Simulation summary

Hf2TiVO8 [Imm2] by TPSS (remark: doubtful: it includes the strain energy of another functional's geometry) -> ΔE_mix vs. I41md HfVO4 and I41md HfTiO4 11.77 meV atom⁻¹